compound & case & method & remark & effective coordination of O atoms & average bond length of O [Å] \\
\hline
t-phase Hf$_{0.5}$Zr$_{0.5}$O$_2$ (space group P42/nmc) with 6.25 cation% Ti & clamped to the polar phase's (001) plane at -3% biaxial strain, in its own lowest orientation, one quasi-random Hf15Zr15Ti2O64 cell & r2SCAN+rVV10 & - & 3.1 & 2.098 \\
tetragonal ZrO$_2$ in P42/nmc with Al at 6.25% and Sc at 6.25% of the cation sites and O vacancies at 3.12% of the O sites for charge neutrality & stress-free, one quasi-random Zr28Al2Sc2O62 cell & r2SCAN+rVV10 & the tetragonal cell is distorted, and is tetragonal only on average & 3.2 & 2.115 \\
Lu-doped, O-deficient tetragonal Hf$_{0.5}$Zr$_{0.5}$O$_2$ (P42/nmc) with Lu on 6.25% of cation sites and compensating vacancies on 1.56% of O sites & clamped to the polar phase's (001) plane at 0% biaxial strain, in its own lowest orientation, one quasi-random Hf15Zr15Lu2O63 cell & r2SCAN+rVV10 & the tetragonal cell is distorted, and is tetragonal only on average & 3.3 & 2.144 \\
Pca2₁ Hf$_{0.5}$Zr$_{0.5}$O$_2$ with 12.5% Y on cation sites, compensated by vacancies on 3.12% of O sites & (001) film at +2% biaxial strain, one quasi-random Hf14Zr14Y4O62 cell & r2SCAN+rVV10 & - & 3.3 & 2.155 \\
polar orthorhombic (Pca21) Hf$_{0.5}$Zr$_{0.5}$O$_2$ with Ce on 6.25% of the cation sites & clamped to the polar phase's (001) plane at -1% biaxial strain, in its own lowest orientation, one quasi-random Hf15Zr15Ce2O64 cell & r2SCAN+rVV10 & - & 3.4 & 2.137 \\
polar o-HfO$_2$ co-doped on the cation sublattice with Y (12.5%) and Ta (12.5%) & stress-free, one quasi-random Hf24Y4Ta4O64 cell & r2SCAN+rVV10 & - & 3.3 & 2.126 \\
La-doped, O-deficient tetragonal Hf$_{0.5}$Zr$_{0.5}$O$_2$ (P42/nmc) with La on 6.25% of cation sites and compensating vacancies on 1.56% of O sites & clamped to the polar phase's (111) plane at +1% biaxial strain, in its own lowest orientation, one quasi-random Hf15Zr15La2O63 cell & r2SCAN+rVV10 & the tetragonal cell is distorted, and is tetragonal only on average & 3.3 & 2.148 \\
tetragonal (P42/nmc) Hf0.5Zr0.5O2 with Ce on 12.5% of the cation sites & clamped to the polar phase's (001) plane at -2% biaxial strain, in its own lowest orientation, one quasi-random Hf14Zr14Ce4O64 cell & r2SCAN+rVV10 & - & 3.3 & 2.160 \\